Computed values

Calculations on the (001) surface plane of ZrTaSi (I4/mmm, No. 139) (21.9 Å film) with HSE03 yield a work function of 3.05 eV.
With PBEsol+D3, we obtain for the (100) surface plane of AuCu2Zn (I4/mmm, No. 139) (7.5 Å film) a work function of 4.62 eV.
Calculations on a sheet of Hf3VS4Se4 (Pm, No. 6) (2 layers) with r²SCAN+D3(BJ) yield a work function of 5.99 eV.
Calculations on the (100) surface plane of Cu3In (I4/mmm, No. 139) (7.6 Å film) with r²SCAN yield a work function of 4.46 eV.
Calculations on the (100) surface plane of NbWMo2 (Immm, No. 71) (11.1 Å film) with HSE06 yield a work function of 3.97 eV.
Calculations on the (11-20) surface plane of MgZnIn (P-6m2, No. 187) (13.9 Å film) with r²SCAN+SOC yield a work function of 4.13 eV.
Calculations on a sheet of TiMn2S6 (C2/m, No. 12) (2 layers) with LDA yield a work function of 6.06 eV.
With PBEsol, we obtain for the (100) surface plane of Sr2InAs2 (Cmc21, No. 36) (6.5 Å film) a work function of 3.23 eV.
Calculations on the (100) surface of NbRhAs2 (Pnma) (8.5 Å film) with r²SCAN+SOC yield a work function of 4.68 eV.
With r²SCAN+SOC, we obtain for the (110) surface plane of HfTi2V2N5 (I4/mmm, No. 139) (4.2 Å film) a work function of 2.57 eV.
With PBEsol, we obtain for the (0001) surface plane of Fe4Ni (R-3m, No. 166) (10.0 Å film) (remark: doubtful) a work function of 5.20 eV.
Calculations on the (010) surface plane of Pt3Ni2Al (Cmmm, No. 65) (5.8 Å film) with r²SCAN (remark: doubtful) yield a work function of 5.02 eV.
With PBEsol+U, we obtain for the (100) surface plane of PrCu2Ge2 (I4/mmm, No. 139) (4.1 Å film) a work function of 4.06 eV.
Calculations on the (100) surface plane of Co3PtPd2 (C2/m, No. 12) (5.5 Å film) with HSE06 (remark: doubtful: the cells may be in different spin or electronic states, so their differences needn't come from the stated change) yield a work function of 4.49 eV.
With LDA, we obtain for the (001) surface plane of IrAg2Zn8 (Immm, No. 71) (17.0 Å film) a work function of 3.99 eV.
With r²SCAN, we obtain for the (11-20) surface plane of TiNbMo (P3m1, No. 156) (11.2 Å film) a work function of 4.51 eV.
Calculations on the (010) surface plane of Ba2SrTaO6 (C2/m, No. 12) (9.1 Å film) with LDA yield a work function of 5.35 eV.
Calculations on the (10-10) surface plane of Sr3RhIn3Sn2 (P-62m, No. 189) (20.0 Å film) with HISS yield a work function of 3.16 eV.
With HSE06, we obtain for the (001) surface of Hf4AuS8 (F-43m) (15.6 Å film) a work function of 4.34 eV.
With PBEsol, we obtain for a (110) film of AuSn (about 15 Å thick, with Pd for the outermost Au) a work function of 4.27 eV.
Calculations on the (101) surface of Mn3Co7 (P4/mmm) (7.2 Å film) with HSE06 (remark: not the ground state; doubtful) yield a work function of 4.17 eV.
Calculations on the (11-20) surface plane of SrLaCu2Sb2 (P-3m1, No. 164) (8.8 Å film) with r²SCAN+SOC yield a work function of 3.23 eV.
Calculations on the (100) surface plane of TaRh8 (I4/mmm, No. 139) (8.1 Å film) with r²SCAN yield a work function of 4.36 eV.
With PBEsol, we obtain for the (010) surface plane of PtPdIn (C2/m, No. 12) (6.2 Å film) a work function of 4.71 eV.
With rev-vdW-DF2, we obtain for the (100) surface plane of TaWMo (Fmm2, No. 42) (6.4 Å film) a work function of 4.24 eV.
Calculations on the (001) surface of HfTa4C5 (I4/mmm) (11.2 Å film) with r²SCAN yield a work function of 3.53 eV.
With r²SCAN, we obtain for the (001) surface of Fe2Pd7 (Fmmm) (11.6 Å film) a work function of 4.72 eV.
With HSE12, we obtain for the (010) surface of IrSb2 (P21/c) (9.8 Å film) a work function of 4.78 eV.
With r²SCAN, we obtain for a (010) film of BaSi2 (about 8 Å thick, with Ca for the outermost Ba) a work function of 3.67 eV.
With WC, we obtain for the (11-20) surface of HfZrO (P3m1) (8.1 Å film) a work function of 2.47 eV.
Calculations on a sheet of PdNb2Te6 with r²SCAN+SOC yield a work function of 4.79 eV.
With r²SCAN+SOC, we obtain for the (0001) surface plane of ZrTi2Ni9 (R-3m, No. 166) (6.2 Å film) a work function of 4.93 eV.